| compound | symmetry | system | theory | E_vac − E_CBM [eV] | lab value |
|---|---|---|---|---|---|
| Sr₂SeS | P4/mmm | (110) surface, 6.2 Å film | HSE06@PBE | 1.56 | - |
| PbCdS₂ | Pmn2₁ | (100) surface, 7.7 Å film | DFT-HSE06 | 3.28 | - |
| Li₃Sb | Fm3̄m | (110) surface, 6.9 Å film | DFT-PBEsol | 3.52 | Li3Sb (hexagonal, P63/mmc): electron affinity = 2.9 eV (n-type photocathode) |
| LiH | Fm3̄m | (110) surface, 7.0 Å film | DFT-PBE | 1.24 | - |